Computed values

Formula, Space group, System, Functional, Remark, Result
MoP, P-6m2, Nb migration by the interstitial mechanism, DFT-r2SCAN, -, Bader charge on Nb at the saddle point 0.81 e; Nb magnetic moment at the saddle point 0 Bohr magnetons; transition-state relaxation volume 26.3 Å³; shortest Nb-P interatomic distance at the saddle point 2.23 angstrom; shortest Nb-Mo interatomic distance at the saddle point 2.39 angstrom
MgZnO2, Pmc21, "Pt on Mg's site, an ordered alloy", DFT-HSE06, -, "zero-phonon line (ZPL) for hole capture at q = 0 2.13 eV; structural relaxation energy after a defect of charge 0 captures a hole 1.00 eV; mean phonon energy of the q → q + 1 hole-capture transition with q = 0 51 meV; ΔE_b (classical, nonradiative hole capture, q = 0) 0.32 eV; PL peak position for radiative hole capture by the 0 charge state 1.13 eV; full width at half maximum of the emission band at 300 K for hole capture at charge 0 0.61 eV"
Zn(C2H5)2* dissociation to Zn(C2H5)* + C2H5* on C2H5-precovered Ru(0001) (4.9 C2H5 nm⁻²), -, in-plane cell area 1.02 nm², RPBE//rev-vdW-DF2, "an adsorbed state may be short-lived; the layer has a lower arrangement that the search missed; the search may have missed a lower arrangement of the layer; no saddle, as the path falls straight to the products; the reactant is unbound in this method, so this means little", E_a along the proposed path (from the adsorbed reactant) 0.23 eV
"4H-SiC(0001) with each top Si singly capped by H, 9.2 H per nm² of which are replaced by Br", -, "removal of one surface atom as CBr4(g), surface area of 0.98 nm² per cell", RPBE//r2SCAN+rVV10, "not checked against measurements; a rebuilt layer, which a real surface needn't reach; an upper bound; on the hexagonally stacked one of this polytype's two terraces", "E_rem, lowest value among the sites found, any ligands sourced from the surface 6.02 eV"
product complex for the gas-phase abstraction reaction RhF6 + SiCl3 → RhF5 + SiCl3F, -, total spin 1, PBE0-D3(BJ)//ωB97X-D3(BJ), not checked against measurements, ΔH_298 with respect to the isolated reactants -491.7 kJ mol⁻¹
α-cristobalite SiO2(101) with 4.9 single silanols per nm², -, "band of the O-H stretch of weakly hydrogen-bonded OH bonded to Si (the lower in wavenumber of 2 such; one mode per cell) at the reacting site after the step O-H* + MoCl5 → O-MoCl4* + HCl, 1.6 nm² cell", r2SCAN+rVV10, such values missed their lab check in r2SCAN+rVV10; the product may have lower forms; rough for a hydrogen-bonded group, ν_anh (Morse estimate) 3463 1/cm
"Mo(110), with half a layer of O in threefold hollows (2×1)", -, "C atom (bonded to 3 H and N; one of 6 alike) of intact adsorbed ZrCp(NMe2)3, coverage 0.89 per nm²", PBEsol ΔSCF on r2SCAN+rVV10 geometries, "not checked against measurements; at best metastable, as a reacted form is lower", C 1s XPS chemical shift vs. C bonded to 3 H and N in gas-phase CpZr[N(CH3)2]3 (adsorbate-free surface work function added) -0.46 eV
Nb diffusion along the coincidence-site-lattice interface between Rh(111) and Al-terminated α-Al2O3(0001), -, "domain-matched at 3:1 surface unit cells, 30° twist, Al2O3 carrying strains of -2.2% and -2.2%", DFT-r2SCAN, this method missed its lab check; an idealized interface; the cell's two interfaces act on each other across the thin layer, energy penalty for substitutional occupancy by Nb relative to its most stable state there 0.00 eV
single interstitial Sn atom in a-Ta2O5, -, "defect charge +4, E_F at mid-gap, mean over cells (lowest-energy site in each)", HSE06 on r2SCAN geometries, not checked against measurements; a learned potential made the glass, solution energy referenced to the isolated Sn atom -4.30 eV
Si vacancy near the interface of a ZrO2/SiO2 stack on Si(001), -, "4-fold Si-coordinated site in Si, 1.7 Å away from interface 1, where the upper Si(001) face meets SiO2", DFT-HSE06, one site in one model; a nearby site is lower; a lower state of another sort isn't counted; the defect moves or rebonds away from this site; includes a wider rearrangement of the stack; this method missed its lab check; includes rebonding, "defect level for the vertical transition from charge +1 to 0, measured from the silicon valence band edge 0.96 eV; lattice relaxation energy following the vertical +1 → 0 transition 0.58 eV; mass-weighted structural difference between the equilibrium geometries in charge states +1 and 0 18.3 amu^½ Å"
reaction Rh(C2H4)2(acac)* + O* → Rh(CH3C(O)CHC(CH2)O)(C2H4)2* + OH* on Rh(211) precovered with 7.9 O per nm², -, "1.78 nm² cell, acac: acetylacetonate", rev-vdW-DF2, "this method missed its lab check on clean surfaces' barriers; the barrier may be too high, as the path starts above the reactants' lowest state; it binds differently on the clean surface; the clean surface's cell may differ in width", ΔE_TS relative to the clean surface (gas-phase reference for both) 2.52 eV
isolated Pb atom adsorbed on the basal plane of single-layer 1T-PtS2, -, -, transition-state theory on PBEsol with r2SCAN+rVV10's prefactor, "the same calculation in r2SCAN+rVV10 missed its lab check on barriers; only a scale, as the barrier is under 3 kT", k_hop per path along the easiest direction (T = 25 °C) 1.4e+11 s⁻¹; k_hop per path along the easiest direction (T = 100 °C) 2.4e+11 s⁻¹; k_hop per path along the easiest direction (T = 250 °C) 4.2e+11 s⁻¹; k_hop per path along the easiest direction (T = 400 °C) 5.8e+11 s⁻¹
cubic diamond (carbon), -, "point defect Se_C, Q = +1, S = 1/2, point group ~Cs", DD-PBE0 on HSE06 geometries, -, total spin-up minus spin-down population of the C atoms 0.75 electrons; total spin-up minus spin-down population of the Se atoms 0.25 electrons
clean (1-102) facet of α-phase Al2O3, -, "ordered monolayer of the sulfonic acid C18H38O3S (R-SO3H → RSO3* + H*, R = octadecyl, H* on a surface anion), surface density 2.74 molecules per nm², 2 in each cell", rev-vdW-DF2, this kind of calculation missed its lab check; such changes were mostly too negative, "vacuum level shift ΔE_vac on coating, excluding band bending -0.83 eV"
α-quartz germania, -, "P_Ge–V_O, charge -1, atom: P with 4 O at 1.48 to 1.59 Å, part of the defect", r2SCAN ΔSCF, "such values missed their lab check, which had only other elements", P 2p core-level shift with respect to P_Ge in the +1 charge state -2.19 eV; initial-state contribution to the P 2p core-level shift relative to substitutional P on the Ge site in charge state +1 -2.14 eV; core-hole screening contribution to the P 2p binding-energy shift with respect to substitutional P_Ge with charge +1 -0.05 eV
amorphous-phase InGaZnO4, -, "O atom (bonded to 3 In and 1 Zn; 3.48 Å from the defect) at an O vacancy holding one H (charge -1; as H on metal; the missing O was bonded to 1 Ga and 3 Zn; nearest metals Zn at 1.6 Å, Zn at 1.8 Å, Ga at 1.9 Å, Zn at 2.0 Å and In at 3.4 Å)", HSE06 on r2SCAN geometries, "such values missed their lab check; a learned potential made the glass; metals trap two of the electrons, and in HSE06 such forms are almost never as stable as charge +1", ¹⁷O quadrupolar coupling constant C_Q -3.28 MHz
H transfer to the surface (SiH3Cl* → SiH2Cl* + H*) on the Si-terminated TaSi2(10-12) slab with a preadsorbed Br layer of 7.9 atoms nm⁻², -, in-plane cell area 1.53 nm², harmonic transition-state theory on r2SCAN+rVV10//rev-vdW-DF2, the same calculation in rev-vdW-DF2 missed its lab check on clean surfaces' barriers; the surface itself rearranges; an adsorbed state may be short-lived; the layer has a lower arrangement that the search missed; may include a further rebuilding of the surface, decadic logarithm of the forward rate coefficient in s⁻¹ at 200 °C -0.9; decadic logarithm of the forward rate coefficient in s⁻¹ at 300 °C 1.1; decadic logarithm of the forward rate coefficient in s⁻¹ at 400 °C 2.5
Si-Si + S complex at a regular bond near the Si4O5N2/Si(001) interface, -, 1.0 Å from interface 1 on the Si side, HISS, one site in one model; not checked against measurements, energy gain on capture of a free S atom (positive if bound) without change of the charge state 0 3.57 eV; energy required to remove S as a free atom with E_F at the top of the Si valence band 3.57 eV; energy required to remove S as a free atom with E_F at the center of the Si bandgap 3.57 eV; binding energy relative to an isolated S atom with the Fermi level at the Si conduction band minimum (positive = bound) 3.57 eV
reaction H2* + Cl* → HCl* + H* on Si-terminated tetragonal MoSi2(112) precovered with 8.1 Cl per nm², -, in-plane cell area 1.24 nm², RPBE//rev-vdW-DF2, not checked against measurements; the surface itself rearranges; the layer rearranges into a lower form than its reference; the layer has a lower arrangement that the search missed; may include a further rebuilding of the surface, reaction energy at infinite separation of the adsorbed species -0.44 eV
elementary step SiH2I2* → I* + SiH2I* on an Si-terminated MnP-type RhSi(011) slab (lattice setting b < a < c) carrying 12.6 preadsorbed Si per nm², -, in-plane cell area 1.58 nm², rev-vdW-DF2, not checked against measurements; the search may have missed a lower arrangement of the layer, reaction energy at infinite separation of the adsorbed species -0.99 eV
indium(III) arsenide, -, "point defect Cd_In, charge state -1, free-carrier scattering neglected", r2SCAN + T-matrix and Boltzmann transport, this method missed its lab check on dopants that give free carriers; the defect's scattering is probably a little low; the host's gap nearly or wholly closes in this functional, defect concentration for a 10% reduction in lattice thermal conductivity at 300 K 4.2e+19 cm^-3
extra carbon atom in an interstitial position near the Al2O3/SiC(0001) boundary (4H polytype), -, "3.6 Å into the 4H-SiC from interface 2, the C face, (000-1), of 4H-SiC against Al2O3, bonded to 1 C + 3 Si at charge +2, bonded to 1 C + 3 Si at charge -2, Fermi level at the VBM of 4H-SiC, against graphite", DFT-HSE06, one site in one model; not converged with the cell's size; not checked against measurements, E^f (q = 0) 3.67 eV
monoclinic HfO2, P21/c, "Nb on Hf's site next to interstitial H, charge -1, spin 1/2, about C1 symmetry, nucleus: O with 3 Hf at 2.14 to 2.19 Å, 1 Nb at 2.25 Å and 1 H at 2.26 Å, 2.25 Å from the atom with the most spin", PBEsol on HSE06 geometries, -, isotropic hyperfine interaction with the oxygen-17 nucleus 2.16 MHz; ¹⁷O anisotropic hfi parameter (A∥ − a)/2 -2.15 MHz; ¹⁷O quadrupolar coupling constant C_Q 0.99 MHz; spin-up minus spin-down electron count in the atom's Voronoi cell 0.018 electrons
amorphous ternary oxide containing gallium and zinc in a mole ratio of 5 to 1, -, "O atom (bonded to 3 Ga at 1.84 to 1.87 Å), quenched, defect-free, sample ID 6", r2SCAN with semicore states, such values missed their lab check; a learned potential made the glass, ¹⁷O quadrupolar coupling constant C_Q 5.34 MHz
hydroxylated (-111) face of monoclinic-phase ZrO2 bearing 4.5 bridging OH groups per square nanometer, -, "surface Zr atom (bonded to 6 O, and to N of the adsorbate; 1.4 Å below the adsorbate-free surface's top heavy atom; one of 2 alike) beside intact adsorbed Hf(NEtMe)4, areal coverage of 0.75 per square nanometer", r2SCAN ΔSCF on r2SCAN+rVV10 geometries, "its lab check passed, but had no case like this; its calibration, in a metal, may not carry over; at best metastable, as a reacted form is lower; a bond of the surface opens; less sure for a transition metal in a compound", "E_B(Zr 3d5/2) (adsorbate-free surface E_vac = 0, calibrated to one experimental line) 186.08 eV"
amorphous ternary oxide containing gallium and zinc in a mole ratio of 1 to 2, -, "Ga atom (with a share of the trapped electrons; neighbours O at 1.86, 1.87 and 1.89 Å; nearest metal Ga at 2.62 Å; 1.69 Å from the defect) at an O vacancy (charge 0; the missing O was bonded to 3 Ga and 1 Zn; nearest metals Ga at 1.6 Å, Ga at 1.7 Å, Ga at 2.1 Å, Zn at 2.4 Å and Ga at 3.1 Å)", DFT-r2SCAN, not checked against measurements; a learned potential made the glass; with the core hole its sign may differ, "initial-state chemical shift of the Ga 1s binding energy from its mean in the defect-free film 0.27 eV; Ga 1s binding energy shift in the initial-state approximation, relative to the same atom without the defect 0.11 eV"
amorphous ternary oxide containing indium and gallium in a mole ratio of 1 to 5, -, "O atom (bonded to 1 In and 2 Ga at 1.85 to 2.07 Å), quenched, defect-free, sample ID 7", LAK on r2SCAN geometries, such values missed their lab check; a learned potential made the glass, ¹⁷O quadrupolar coupling constant C_Q 5.93 MHz
amorphous ternary oxide containing indium and zinc in a mole ratio of 1 to 3, -, "O atom (bonded to 2 In and 2 Zn; 2.80 Å from the defect) at an O vacancy with one H 2.1 Å away (charge -1; as H on metal; the missing O was bonded to 2 In and 2 Zn; the metals nearest to the vacant site are Zn at 1.7 Å, In at 2.0 Å, Zn at 2.3 Å, In at 2.6 Å and Zn at 2.6 Å)", LAK on r2SCAN geometries, "such values missed their lab check; a learned potential made the glass; it may ionize in a larger cell; metals trap two of the electrons, and in HSE06 such forms are almost never as stable as charge +1", ¹⁷O quadrupolar coupling constant C_Q 3.98 MHz
CH3 adsorbed on Al/Co-terminated CoAl(110) precovered with 7.7 CH3 per nm², -, 0.91 nm² cell, rev-vdW-DF2, this method missed its lab check on clean surfaces; the program warned about an electronic state, "adsorption energy (negative values indicate binding) -1.29 eV; change in adsorbate binding energy from the clean surface (positive = weakened, negative = strengthened) 1.01 eV"
a 5-atom Zn cluster on Ta(110), -, lowest flat-lying form, r2SCAN+rVV10, -, shortest Zn-Zn distance in the cluster 2.64 angstrom; shortest interatomic distance to Ta in the surface 2.65 angstrom; q_B(cluster) -1.30 e; Σm_Hirshfeld over the cluster atoms (spin only) 0.0 Bohr magnetons; adhesion energy relative to the free cluster frozen in its supported geometry (positive = bound) 9.48 eV
"ZrO2 (polar orthorhombic, No. 29) doped with La and Nb on 6.25% and 6.25% of the cation sites respectively", -, "polar-phase (001) in-plane lattice, ε_∥ = 0%, this phase in its lowest-energy epitaxial orientation, single quasirandom Zr28La2Nb2O64 supercell", HSE06 on r2SCAN+rVV10 geometries, not checked against measurements, "highest occupied level relative to that of the polar Pca2_1 film, aligned at the anions 0.00 eV; CBM position referenced to the CBM of the polar Pca21 film, using anion alignment 0.00 eV"
sinoite (disilicon dinitride oxide), -, "migration of the cobalt interstitial, path: the lowest for long-range travel along one line, charge 0", DFT-r2SCAN, a rival form or path lies close; the supercell may bias an open shell's anisotropy; not checked against measurements, slope of migration energy vs. tensile biaxial strain in the (001) plane 5 meV/%; slope of the hopping barrier versus tensile strain for uniaxial loading along [100] -13 meV/%